Q: What does HISS give for the (1 1 0) surface of Co4Ga5Rh (P4/mmm, tetragonal) (6.1 Å film) (remark: doubtful)?
A: The spin polarisation near the Fermi level is 7.49 %.

Task: estimate the HSE06+D3(BJ) result for a neutral vanadium monovacancy (next to 6 S) in S7SeV2W2 (P3m1, trigonal) (36-atom cell) (remark: doubtful).
Answer: spin polarisation near the Fermi level 22.96 % and net magnetic moment of the simulation cell (spin only) 3.592 μ_B

Task: estimate the PBEsol result for a vanadium-for-manganese substitution (next to 12 Mn) in FeMn7 (Fm-3m, cubic) (1 in 28) (remark: doubtful: the result may have an error that comes from the set-up or the analysis).
Answer: spin polarisation near the Fermi level 5.84 % and net magnetic moment of the simulation cell (spin only) 0.934 μ_B

Q: What does r2SCAN+D3(BJ) give for F6NaRb2Ti (Fm-3m, cubic)?
A: The spin polarisation near the Fermi level is 100 % and the maximum spin magnetic moment on a single atom is 0.784 μ_B.

Task: estimate the r2SCAN result for Heusler Co2GaV (remark: doubtful: the average over energy may be far from the value at the Fermi level itself, and can even change the other way).
Answer: spin polarisation near the Fermi level 75.15 %

Task: estimate the r2SCAN result for the (0 0 1) surface of Co8Mn (I4/mmm, tetragonal) (6.9 Å film) (remark: doubtful).
Answer: spin polarisation near the Fermi level -55.73 %

Task: estimate the HSE12s result for the (1 1 0) surface of AlCoRhZn (F-43m, cubic) (8.2 Å film) (remark: doubtful).
Answer: spin polarisation near the Fermi level 1.52 %

Q: What does r2SCAN give for a neutral scandium monovacancy (12-fold site) in CoIn2Sc3 (P4/mmm, tetragonal) (24-atom cell)?
A: The spin polarisation near the Fermi level is 11.47 %, the net magnetic moment of the simulation cell (spin only) is 3.395 μ_B and the maximum spin magnetic moment on a single atom is 1.571 μ_B.

Task: estimate the PBEsol result for a manganese-for-cobalt substitution in CoErIn5 (P4/mmm, tetragonal) (1 in 4).
Answer: spin polarisation near the Fermi level -65.48 %, net magnetic moment of the simulation cell (spin only) 11.93 μ_B and maximum spin magnetic moment on a single atom 2.704 μ_B

Q: What does PBEsol give for a strontium-for-barium substitution (6-fold site) in Ba3Cr2O8 (barium chromate(V)) (R-3m, rhombohedral) (1 in 6)?
A: The spin polarisation near the Fermi level is 97.92 %, the net magnetic moment of the simulation cell (spin only) is 4 μ_B and the maximum spin magnetic moment on a single atom is 0.767 μ_B.

Task: estimate the PBEsol result for a neutral Mn-on-P antisite in BaMnPF (P4/nmm) (32-atom cell) (remark: doubtful: the average over energy may be far from the value at the Fermi level itself, and can even change the other way).
Answer: spin polarisation near the Fermi level -32.87 %

Q: What does PBEsol give for HoIn3 (Pm-3m, cubic)?
A: The spin polarisation near the Fermi level is -73.75 % and the maximum spin magnetic moment on a single atom is 3.598 μ_B.
When it is measured, the ordered moment is 9 μB (for Ho, 4.2 K).